1. NiCu3 (space group Cmmm, no. 65), (100) in-plane biaxial strain of +1.2%: EAM (force field) strain energy 2.734 meV atom⁻¹, mean biaxial stress (tension positive) 3.085 GPa
2. GeSiO4 (space group Cmmm, no. 65), +2.4% [100] uniaxial strain: rigid-ion Morse (force field) strain energy 5.099 meV atom⁻¹, uniaxial stress (tension positive) 7.476 GPa
3. ZrSi5N8 (space group Pm), -1.6% biaxial strain in the (100) plane: PBE strain energy 6.367 meV atom⁻¹, mean biaxial stress (tension positive) -5.486 GPa
4. Sr2AlTaO6 (space group P4/mmm, no. 123), -1% [100] uniaxial strain: PET-MAD-S 1.6 (machine-learned potential) strain energy 1.231 meV atom⁻¹, uniaxial stress (tension positive) -3.326 GPa
5. monoclinic Na2CO3, (010) in-plane biaxial strain of +1%: PET-OMAD-S+D3(BJ) (machine-learned potential) strain energy 0.695 meV atom⁻¹, mean biaxial stress (tension positive) 0.961 GPa
6. 3C-SiC, (110) in-plane biaxial strain of +2.25%: GFN1-xTB (tight binding) strain energy 15.96 meV atom⁻¹, mean biaxial stress (tension positive) 9.774 GPa
7. Fe3Ni3O8 (space group Imm2), -0.8% uniaxial strain along [001]: MACE-MPA-0 (machine-learned potential) strain energy 0.289 meV atom⁻¹, uniaxial stress (tension positive) -1.043 GPa
8. WSe3 (space group P4/mbm, no. 127), (001) in-plane biaxial strain of +0.75%: GFN1-xTB (tight binding) (remark: doubtful: it relaxed to a cell whose proportions differ from the given one's by over 8%) strain energy 0.177 meV atom⁻¹, mean biaxial stress (tension positive) 0.119 GPa
9. LaYAl2O6 (space group R32, no. 155), +3.6% [11-20] uniaxial strain: PET-MAD-S 1.6+D3(BJ) (machine-learned potential) (remark: doubtful: the cells may differ in a second way, such as a distortion that only some of them made, so their differences needn't come from the stated change) strain energy 10.75 meV atom⁻¹
10. wurtzite InAs (space group P6_3mc, no. 186), under biaxial strain of +2% in the (0001) plane, other dimensions fixed: GFN1-xTB (tight binding) strain energy 7.926 meV atom⁻¹, mean biaxial stress (tension positive) 2.157 GPa
11. W2Mo2Se7Te (space group Pm, no. 6), (001) in-plane biaxial strain of -1%: PET-OMAD-S+D3(BJ) (machine-learned potential) strain energy 2.883 meV atom⁻¹, mean biaxial stress (tension positive) -2.410 GPa
12. Ag2TaSbO6 (space group R-3, no. 148), +3.6% shear deformation between [1-100] and [0001]: PBE strain energy 4.220 meV atom⁻¹, τ_shear 3.047 GPa
13. nevskite (BiSe), (0001) in-plane biaxial strain of -4.5%: PBE+D3(BJ) (remark: doubtful) strain energy 29.13 meV atom⁻¹
14. HfCl4 (space group P2/c), +0.5% uniaxial strain along [001]: PET-OMAD-S+D3(BJ) (machine-learned potential) strain energy 0.077 meV atom⁻¹, uniaxial stress (tension positive) 0.185 GPa
15. MgZnSn2O6 (space group R3, no. 146), (0001) in-plane biaxial strain of +2%: PBE strain energy 9.238 meV atom⁻¹, mean biaxial stress (tension positive) 6.409 GPa
16. WS2, 2D sheet, uniaxially strained in-plane by -0.75%, normal to a shortest lattice vector: GFN1-xTB (tight binding) strain energy 0.666 meV atom⁻¹, σ2D (uniaxial, tensile positive) -1.002 N/m
17. ScHfCu2 (space group P4/mmm), +1% uniaxial strain along [100]: MACE-MPA-0 (machine-learned potential) strain energy 0.483 meV atom⁻¹, uniaxial stress (tension positive) 0.901 GPa
18. SnSiO4 (space group Cmmm), -0.75% biaxial strain in the (001) plane: PET-OMat-S (machine-learned potential) strain energy 1.379 meV atom⁻¹, mean biaxial stress (tension positive) -2.915 GPa
19. TiNb3CN3 (space group P4/mmm, no. 123), (001) in-plane biaxial strain of -1%: PET-OMat-S (machine-learned potential) strain energy 4.559 meV atom⁻¹, mean biaxial stress (tension positive) -6.944 GPa
20. wurtzite InSb, +2.25% shear deformation between [0001] and [11-20]: PBE+D3(BJ) strain energy 0.828 meV atom⁻¹, τ_shear 0.335 GPa
21. RbSrLaTeO6 (space group F-43m), +0.8% biaxial strain in the (111) plane: PET-OMAD-S (machine-learned potential) (remark: doubtful: the cells may differ in a second way, such as a distortion that only some of them made, so their differences needn't come from the stated change) strain energy -10.24 meV atom⁻¹, mean biaxial stress (tension positive) -0.510 GPa
22. BAl3As4 (space group Amm2), +3% biaxial strain in the (100) plane: PBEsol strain energy 19.85 meV atom⁻¹, mean biaxial stress (tension positive) 4.999 GPa
23. Al2NP (space group P3m1, no. 156), (0001) in-plane biaxial strain of -1.2%: PBEsol strain energy 2.751 meV atom⁻¹, mean biaxial stress (tension positive) -2.462 GPa
24. β-Ge3N4, (0001) in-plane biaxial strain of -4.5%: CHGNet 0.3.0+D3(BJ) (machine-learned potential) strain energy 43.58 meV atom⁻¹, mean biaxial stress (tension positive) -12.46 GPa